DFT results

PBEsol run on Hf3GeO8 (P2/m, monoclinic), neutral Hf vacancy (site 2 of 2), 24-site supercell, all Δμ = 0 relative to the elemental phases finished: formation enthalpy = 17.1 eV
r²SCAN run on Pd9Ca2Sb4 (P-3m1, trigonal), neutral Ca vacancy, 45-site supercell, all Δμ = 0 relative to the elemental phases finished: formation enthalpy = 2.4 eV
PBEsol run on Zn7MgS4Se4 (P3m1, trigonal), neutral interstitial Li atom, 48-site supercell, all Δμ = 0 relative to the elemental phases finished: formation enthalpy = 0.6 eV
BEEF-vdW run on MgMnAu14 (P4/mmm), neutral Au vacancy (site 2 of 5), 32-atom cell, from the pure elements (remark: doubtful: it includes the strain energy of another functional's geometry) finished: formation enthalpy = 0.1 eV
r²SCAN run on Ta2Ru (Cmcm), neutral Ta vacancy (next to 6 Ru and 8 Ta), 36-atom cell, Ru-rich finished: formation enthalpy = 1.6 eV
PET-OMat-S (machine-learned potential) run on GaCu4Ca2Si3 (P-4m2, tetragonal), neutral Ca vacancy, 30-site supercell, all Δμ = 0 relative to the elemental phases finished: formation enthalpy = 3.3 eV
HSE06 run on AlIn2Sb3 (Pmmn, orthorhombic), neutral In vacancy (site 2 of 2), 24-site supercell, all Δμ = 0 relative to the elemental phases (remark: doubtful: it includes the strain energy of another functional's geometry) finished: formation enthalpy = 0.7 eV
HSE06 run on ZnCuF5 (C2/c, monoclinic), neutral F vacancy (site 3 of 3), 28-site supercell, all Δμ = 0 relative to the elemental phases (remark: not the ground state; doubtful: it includes the strain energy of another functional's geometry) finished: formation enthalpy = 1.3 eV
r²SCAN run on TiCrAl6 (P4/mmm), neutral Al vacancy (next to 8 Al and 4 Ti), 32-atom cell, from the pure elements (remark: doubtful: it includes the strain energy of another functional's geometry) finished: formation enthalpy = 2.2 eV
HSE06 run on La6P5S (C2/m, monoclinic), neutral P vacancy (site 3 of 3), 36-site supercell, all Δμ = 0 relative to the elemental phases (remark: doubtful: it includes the strain energy of another functional's geometry) finished: formation enthalpy = 3.8 eV
HSE06 run on La14InSn (P4/mmm), neutral La vacancy (site 4 of 5), 32-atom cell, from the pure elements (remark: doubtful: it includes the strain energy of another functional's geometry) finished: formation enthalpy = 1.5 eV
r²SCAN run on Al3NiPtCoZr3 (P3, trigonal), neutral interstitial O atom, 27-site supercell, all Δμ = 0 relative to the elemental phases finished: formation enthalpy = -2.2 eV
r²SCAN run on SnAg5Pd6 (P2/m, monoclinic), neutral Sn antisite on the Ag site (next to 2 Ag, 8 Pd and 2 Sn), 24-site supercell, all Δμ = 0 relative to the elemental phases finished: formation enthalpy = -1.0 eV
PBEsol run on TiNb2Al2 (P4/mbm), neutral Ti vacancy, 30-atom cell, from the pure elements finished: formation enthalpy = 3.9 eV
r²SCAN run on NbHf4N5 (I4/m, tetragonal), neutral Hf vacancy, 30-site supercell, all Δμ = 0 relative to the elemental phases (remark: doubtful) finished: formation enthalpy = 1.7 eV
AM05 run on Ba2Pt4Ga3Sb (C222), neutral Sb-on-Pt antisite (site 1 of 3), 30-atom cell, from the pure elements (remark: doubtful: it includes the strain energy of another functional's geometry) finished: formation enthalpy = 0.5 eV
HSE06 run on BaYCuNiO5 (P4mm), neutral Cu vacancy, 36-atom cell, from the pure elements (remark: doubtful: it includes the strain energy of another functional's geometry) finished: formation enthalpy = -2.0 eV
optB88-vdW run on Si4C3Ge (Pmn21), neutral Si vacancy (next to 3 C and 1 Ge), 32-atom cell, from the pure elements (remark: doubtful: it includes the strain energy of another functional's geometry) finished: formation enthalpy = 0.0 eV
HSE06 run on SnInZr2 (P4/mmm, tetragonal), neutral Sn vacancy, 32-site supercell, all Δμ = 0 relative to the elemental phases (remark: doubtful: it includes the strain energy of another functional's geometry) finished: formation enthalpy = 2.6 eV
HSE06 run on Ga3PAs2 (P3m1, trigonal), neutral As vacancy (site 1 of 4), 36-site supercell, all Δμ = 0 relative to the elemental phases (remark: doubtful: it includes the strain energy of another functional's geometry) finished: formation enthalpy = 3.8 eV
r²SCAN run on Sn4Ge3Si5 (Pm), neutral Si interstitial, 24-atom cell, from the pure elements finished: formation enthalpy = 3.1 eV
PET-OMAD-S (machine-learned potential) run on ZnPt3Ca2Si4 (P-4m2, tetragonal), neutral Si self-interstitial, 40-site supercell, all Δμ = 0 relative to the elemental phases finished: formation enthalpy = 2.5 eV
MACE-MPA-0 (machine-learned potential) run on Al3GaIn2N6 (Pm, monoclinic), neutral In vacancy (site 2 of 2), 24-site supercell, all Δμ = 0 relative to the elemental phases finished: formation enthalpy = 5.8 eV
r²SCAN run on AlAg (C2/m, monoclinic), neutral interstitial O atom, Ag-rich limit, 24-atom supercell finished: formation enthalpy = -3.7 eV
LDA run on Pb2SrTe3 (P-3m1, trigonal), neutral Sr antisite on the Pb site, 24-site supercell, all Δμ = 0 relative to the elemental phases (remark: doubtful: it includes the strain energy of another functional's geometry) finished: formation enthalpy = -2.9 eV
SevenNet-l3i5 (machine-learned potential) run on GaIn3As4 (Pm, monoclinic), neutral As self-interstitial, 32-site supercell, all Δμ = 0 relative to the elemental phases finished: formation enthalpy = 1.5 eV
LDA run on Al2NP (Pmn21, orthorhombic), neutral interstitial H atom, 32-site supercell, all Δμ = 0 relative to the elemental phases (remark: doubtful: it includes the strain energy of another functional's geometry) finished: formation enthalpy = 0.2 eV
PBEsol run on Na3VBr6 (C2), neutral Br vacancy (site 2 of 3), 30-atom cell, from the pure elements finished: formation enthalpy = 1.9 eV
HSE06 run on Al3In2P4Sb (Cm, monoclinic), neutral P self-interstitial, 30-site supercell, all Δμ = 0 relative to the elemental phases (remark: doubtful: it includes the strain energy of another functional's geometry) finished: formation enthalpy = 2.7 eV
PBEsol run on NbZrHf2N4 (Pmm2, orthorhombic), neutral N vacancy (site 4 of 4), 32-site supercell, all Δμ = 0 relative to the elemental phases finished: formation enthalpy = 3.5 eV
r²SCAN run on CoIrLaP2 (I-4m2, tetragonal), neutral Ir antisite on the La site, 25-site supercell, all Δμ = 0 relative to the elemental phases finished: formation enthalpy = 4.1 eV
LDA run on CrNb3 (Fm-3m, cubic), neutral Cr vacancy, Nb-rich limit, 32-atom supercell (remark: doubtful: it includes the strain energy of another functional's geometry) finished: formation enthalpy = 3.2 eV